* wurtzite-structure GaN with 16.7% of its cation sites occupied by Sc, (0001) thin film under -3% biaxial strain, one quasirandom Ga40Sc8N48 supercell: r2SCAN+rVV10 (remark: this method missed its lab check) optical permittivity perpendicular to c 5.46, optical permittivity along c 5.77
* CCHCH(O)CHC* → CCHCHO* + CHC* on Ir(111): r2SCAN+rVV10//rev-vdW-DF2 (remark: the same calculation in rev-vdW-DF2 missed its lab check) activation barrier from the adsorbed reactant 0.90 eV
* Cu (111), bare, reaction [C6H4N3]* + HfCp(NMe2)3 → NMe2* + [C6H4N3]Hf(C5H5)(NMe2)2* (HfCp(NMe2)3 = (cyclopentadienyl)tris(dimethylamido)hafnium) at a full inhibitor layer of benzotriazole (bound by benzotriazole → C6H4N3* + ½ H2; 4.7 per nm²), less one molecule per cell,, 1.48 nm² supercell: r2SCAN+rVV10 (remark: not checked against measurements; a surface atom is drawn up, over an unknown barrier) reaction energy (from the separated reactants to the adsorbed products) 0.14 eV
* low quartz (silica), N incorporated on the O sublattice next to Cu at an interstitial site (N_O–Cu_i), charge +2, spin 1, about C1 symmetry, nucleus: Cu with 1 N at 1.85 Å and 2 O at 1.91 to 2.21 Å, part of the defect, 1.85 Å from the atom with the most spin: DD-PBE0 on HSE06 geometries (remark: transition-metal guests' couplings missed their lab check; the orbital term is left out, and may be large) axial ⁶³Cu hyperfine coupling b (A∥ = a + 2b) 158 MHz
* surface decomposition of AlH(CH3)F* to AlH(CH3)* + F* on the Al termination of RuAl(100): harmonic transition-state theory on optB88-vdW//rev-vdW-DF2 (remark: the same calculation in rev-vdW-DF2 missed its lab check on barriers) log10 of the forward rate constant in s⁻¹ (200 °C) 2.5, log10 of the forward rate constant in s⁻¹ (300 °C) 4.4, log10 of the forward rate constant in s⁻¹ (400 °C) 5.8, log10 of the backward rate constant in s⁻¹ (300 °C, per site at unit coverages) 10.1, log10 of the reaction probability per collision from the gas (300 °C) 0.0
* gaseous (SiCl3)2O, name: hexachlorodisiloxane: binary-encounter-Bethe (BEB) theory on Hartree-Fock orbitals with an ωB97M-V threshold (remark: not checked against measurements) total electron-impact ionization cross section at 100 eV 22.1 Å², total electron-impact ionization cross section at 200 eV 17.4 Å², total electron-impact ionization cross section at 500 eV 10.1 Å², total electron-impact ionization cross section at 1000 eV 6.11 Å²
* C(CH2CH3)CH2CH2CH2CHCH ring adsorbed on Mo(111): rev-vdW-DF2 shortest bond from adsorbate C to surface Mo 2.18 Å, shortest bond from adsorbate H to surface Mo 2.06 Å, longest C-C bond length within the adsorbate 1.53 Å, longest C-H bond length within the adsorbate 1.17 Å
* unsupported 5-cation-layer HfO2 (-111) slab cleaved from the monoclinic P21/c phase, 5 H2O adsorbed on each surface per 44 Å² cell: r2SCAN on r2SCAN+rVV10 geometries (remark: not checked against measurements) energy relative to the bulk monoclinic (P21/c) phase and free H2O at 0 K -187.2 meV per cation
* Hf(HI)NI adsorbed on Hf/N-terminated HfN(100): rev-vdW-DF2 (remark: this method missed its lab check; the program warned about an electronic state) formation energy (against Hf(s), HI(g), NH3(g) and H2(g)) -3.25 eV
* gaseous Mo(PMe3), name: (trimethylphosphine)molybdenum: ωB97M-V//ωB97X-D3(BJ) (remark: not checked against measurements; a ground state's spin is unsure) vertical ionization energy 4.93 eV, adiabatic ionization energy 4.87 eV, vertical electron affinity 0.17 eV, adiabatic electron affinity 0.19 eV
* amorphous InGaZnO4 of low density (5.53 g/cm³), O atom (bonded to 3 In and 1 Zn at 2.02 to 2.19 Å), defect-free, quenched sample 2: LAK on r2SCAN geometries (remark: such values missed their lab check; a learned potential made the glass) quadrupole coupling C_Q of ¹⁷O -2.07 MHz
* 7 atomic planes of hcp Ti(0001) sandwiched between two fcc Cu(111) electrodes, stack listed bottom to top, 4:3:4 surface unit cells, maximum strain 0.4%, twist between close-packed rows of successive crystals 30° then 30°, leads twinned: r2SCAN + Landauer transport (remark: this method missed its lab check on sharp joins of pure metals; an idealized interface) specific resistance 6.77 fΩ m², mean electron reflection probability 88.3 %, Landauer conductance per area 0.1305 ×10¹⁵ S/m²